First-principles data

Formula  System  Theory  Result
gas-phase reaction SiH3(OtBu) → SiH3 + OtBu  -  PBE0-D3(BJ)  length of the Si-O bond to the dissociating ligand before dissociation 1.638 Å; Wiberg-Mayer bond order to the leaving group (total) 0.81; relaxed force constant of the bond that breaks 469 N/m; net charge on the dissociating ligand in the undissociated reactant from Bader analysis -0.82 e; electronic bond dissociation energy without fragment relaxation 459 kJ/mol
gas-phase reaction SiCl3(OPh) → SiCl3 + OPh  -  PBE0-D3(BJ)  length of the Si-O bond to the dissociating ligand before dissociation 1.618 Å; Wiberg-Mayer bond order to the leaving group (total) 0.77; relaxed force constant of the bond that breaks 488 N/m; net charge on the dissociating ligand in the undissociated reactant from Bader analysis -0.80 e; electronic bond dissociation energy without fragment relaxation 433 kJ/mol
gas-phase reaction SiCl3(dmae) → SiCl3 + dmae  dmae: 2-dimethylaminoethoxo  PBE0-D3(BJ)  length of the Si-O bond to the dissociating ligand before dissociation 1.607 Å; length of the Si-N bond to the dissociating ligand before dissociation 3.162 Å; Wiberg-Mayer bond order to the leaving group (total) 0.85; relaxed force constant of the bond that breaks 510 N/m; net charge on the dissociating ligand in the undissociated reactant from Bader analysis -0.78 e; electronic bond dissociation energy without fragment relaxation 497 kJ/mol
gas-phase reaction Si(OH)2 → Si(OH) + OH  -  PBE0-D3(BJ)  length of the Si-O bond to the dissociating ligand before dissociation 1.663 Å; Wiberg-Mayer bond order to the leaving group (total) 0.91; relaxed force constant of the bond that breaks 418 N/m; net charge on the dissociating ligand in the undissociated reactant from Bader analysis -0.83 e; electronic bond dissociation energy without fragment relaxation 519 kJ/mol
the gas-phase reaction Si(NMe2)3(OSiH3) → Si(NMe2)3 + OSiH3  -  PBE0-D3(BJ)  length of the Si-O bond to the dissociating ligand before dissociation 1.648 Å; Wiberg-Mayer bond order to the leaving group (total) 0.72; relaxed force constant of the bond that breaks 425 N/m; net charge on the dissociating ligand in the undissociated reactant from Bader analysis -0.84 e; electronic bond dissociation energy without fragment relaxation 579 kJ/mol
gas-phase reaction SiCl2(OH2) → SiCl2 + H2O  -  PBE0-D3(BJ)  length of the Si-O bond to the dissociating ligand before dissociation 2.090 Å; Wiberg-Mayer bond order to the leaving group (total) 0.38; relaxed force constant of the bond that breaks 48 N/m; net charge on the dissociating ligand in the undissociated reactant from Bader analysis 0.01 e; electronic bond dissociation energy without fragment relaxation 65 kJ/mol
gas-phase reaction SiMe3(OMe) → SiMe3 + OMe  -  PBE0-D3(BJ)  length of the Si-O bond to the dissociating ligand before dissociation 1.656 Å; Wiberg-Mayer bond order to the leaving group (total) 0.77; relaxed force constant of the bond that breaks 433 N/m; net charge on the dissociating ligand in the undissociated reactant from Bader analysis -0.84 e; electronic bond dissociation energy without fragment relaxation 480 kJ/mol
gas-phase reaction Si(OH)(OMe)3 → Si(OMe)3 + OH  -  PBE0-D3(BJ)  length of the Si-O bond to the dissociating ligand before dissociation 1.632 Å; Wiberg-Mayer bond order to the leaving group (total) 0.78; relaxed force constant of the bond that breaks 491 N/m; net charge on the dissociating ligand in the undissociated reactant from Bader analysis -0.82 e; electronic bond dissociation energy without fragment relaxation 568 kJ/mol
the gas-phase reaction SiCl(OH)3 → SiCl(OH)2 + OH  -  PBE0-D3(BJ)  length of the Si-O bond to the dissociating ligand before dissociation 1.620 Å; Wiberg-Mayer bond order to the leaving group (total) 0.80; relaxed force constant of the bond that breaks 518 N/m; net charge on the dissociating ligand in the undissociated reactant from Bader analysis -0.81 e; electronic bond dissociation energy without fragment relaxation 556 kJ/mol
gas-phase reaction Si(NMe2)3(OSiMe3) → Si(NMe2)3 + OSiMe3  -  PBE0-D3(BJ)  length of the Si-O bond to the dissociating ligand before dissociation 1.634 Å; Wiberg-Mayer bond order to the leaving group (total) 0.75; relaxed force constant of the bond that breaks 462 N/m; net charge on the dissociating ligand in the undissociated reactant from Bader analysis -0.83 e; electronic bond dissociation energy without fragment relaxation 582 kJ/mol
gas-phase reaction SiCl2(thf) → SiCl2 + THF  thf: tetrahydrofuran  PBE0-D3(BJ)  length of the Si-O bond to the dissociating ligand before dissociation 1.972 Å; Wiberg-Mayer bond order to the leaving group (total) 0.43; relaxed force constant of the bond that breaks 74 N/m; net charge on the dissociating ligand in the undissociated reactant from Bader analysis 0.00 e; electronic bond dissociation energy without fragment relaxation 98 kJ/mol
gas-phase reaction SiCl3(OCH2CF3) → SiCl3 + OCH2CF3  -  PBE0-D3(BJ)  length of the Si-O bond to the dissociating ligand before dissociation 1.616 Å; Wiberg-Mayer bond order to the leaving group (total) 0.77; relaxed force constant of the bond that breaks 504 N/m; net charge on the dissociating ligand in the undissociated reactant from Bader analysis -0.81 e; electronic bond dissociation energy without fragment relaxation 480 kJ/mol